Computed values

formula  symmetry  case  method  result
SiC  F-43m  recoiling C atom, bonded to 4 Si, 184-atom cell at 0 K, kicked about 3° off [110], 33° from pointing at a bonded neighbour, on a line that passes 0.2 Å from the C atom 3.1 Å ahead  r2SCAN molecular dynamics  maximum PKA displacement at a recoil energy of 27.1 eV 6.03 Å; maximum PKA displacement at a recoil energy of 29.7 eV 5.73 Å
Si3N4  -  recoiling N atom, β-Si3N4 structure, off the threefold axes, bonded to 3 Si, 182-atom cell at 0 K, kicked about 3° off the line of one of its bonds, away from that neighbour, 54° from pointing at a bonded neighbour, 93° from the c axis, on a line that passes 0.2 Å from the N atom 4.2 Å ahead  r2SCAN molecular dynamics  maximum PKA displacement at a recoil energy of 11.9 eV 1.30 Å; maximum PKA displacement at a recoil energy of 14.3 eV 1.59 Å; maximum PKA displacement at a recoil energy of 17.2 eV 2.02 Å; maximum PKA displacement at a recoil energy of 18.8 eV 2.30 Å; maximum PKA displacement at a recoil energy of 20.6 eV 4.33 Å
Si  Fd-3m  recoiling Si atom, bonded to 4 Si, 144-atom cell at 0 K, kicked about 3° off [111], 3° from pointing at a bonded neighbour, on a line that passes 0.1 Å from the Si atom 2.4 Å ahead  r2SCAN molecular dynamics  maximum PKA displacement at a recoil energy of 6.91 eV 0.74 Å; maximum PKA displacement at a recoil energy of 8.29 eV 0.80 Å; maximum PKA displacement at a recoil energy of 9.95 eV 0.85 Å; maximum PKA displacement at a recoil energy of 11.9 eV 1.34 Å; maximum PKA displacement at a recoil energy of 13.1 eV 0.93 Å; maximum PKA displacement at a recoil energy of 14.3 eV 0.96 Å
Si2N2O  -  recoiling O atom, sinoite structure, axes c < b < a, bonded to 2 Si, 200-atom cell at 0 K, kicked along [-0.25 0.08 -1], 75° from pointing at a bonded neighbour, on a line that passes 0.5 Å from the Si atom 4.8 Å ahead  r2SCAN molecular dynamics  maximum PKA displacement at a recoil energy of 9.95 eV 2.00 Å; maximum PKA displacement at a recoil energy of 10.9 eV 2.55 Å; maximum PKA displacement at a recoil energy of 11.9 eV 2.88 Å
Ge  Fd-3m  recoiling Ge atom, bonded to 4 Ge, 144-atom cell at 0 K, kicked about 3° off [110], 37° from pointing at a bonded neighbour, on a line that passes 0.2 Å from the Ge atom 4.0 Å ahead  r2SCAN molecular dynamics  maximum PKA displacement at a recoil energy of 6.91 eV 2.08 Å; maximum PKA displacement at a recoil energy of 8.29 eV 2.47 Å; maximum PKA displacement at a recoil energy of 9.95 eV 2.88 Å; maximum PKA displacement at a recoil energy of 11.9 eV 3.34 Å; maximum PKA displacement at a recoil energy of 14.3 eV 5.40 Å; maximum PKA displacement at a recoil energy of 17.2 eV 5.30 Å
AlN  P6_3mc  recoiling N atom, wurtzite structure, bonded to 4 Al, 192-atom cell at 0 K, kicked along [0.11 0.08 -0.19 -1], 10° from pointing at a bonded neighbour, on a line that passes 0.3 Å from the Al atom 1.9 Å ahead  r2SCAN molecular dynamics  maximum PKA displacement at a recoil energy of 35.7 eV 1.25 Å; maximum PKA displacement at a recoil energy of 42.8 eV 1.70 Å; maximum PKA displacement at a recoil energy of 46.9 eV 2.00 Å; maximum PKA displacement at a recoil energy of 51.4 eV 3.06 Å
GaAs  F-43m  recoiling As atom, bonded to 4 Ga, 144-atom cell at 0 K, kicked along [-0.2 -1 -0.57], 29° from pointing at a bonded neighbour, on a line that passes 1.2 Å from the Ga atom 2.1 Å ahead  r2SCAN molecular dynamics  maximum PKA displacement at a recoil energy of 6.91 eV 1.26 Å; maximum PKA displacement at a recoil energy of 8.29 eV 1.49 Å; maximum PKA displacement at a recoil energy of 9.95 eV 1.81 Å; maximum PKA displacement at a recoil energy of 11.9 eV 2.21 Å; maximum PKA displacement at a recoil energy of 14.3 eV 2.57 Å; maximum PKA displacement at a recoil energy of 17.2 eV 2.83 Å
Al2O3  -  recoiling O atom, corundum structure, bonded to 4 Al, 190-atom cell at 0 K, kicked along [0.96 -1 0.04 0.74], 29° from pointing at a bonded neighbour, on a line that passes 0.8 Å from the O atom 2.6 Å ahead  r2SCAN molecular dynamics  maximum PKA displacement at a recoil energy of 11.9 eV 1.01 Å; maximum PKA displacement at a recoil energy of 17.2 eV 1.27 Å; maximum PKA displacement at a recoil energy of 20.6 eV 1.44 Å; maximum PKA displacement at a recoil energy of 24.8 eV 1.69 Å; maximum PKA displacement at a recoil energy of 29.7 eV 2.05 Å; maximum PKA displacement at a recoil energy of 35.7 eV 2.47 Å
SiGe  F-43m  recoiling Ge atom, bonded to 4 Si, 144-atom cell at 0 K, kicked along [0.32 -0.48 1], 26° from pointing at a bonded neighbour, on a line that passes 1.1 Å from the Si atom 2.2 Å ahead  r2SCAN molecular dynamics  maximum PKA displacement at a recoil energy of 17.2 eV 3.51 Å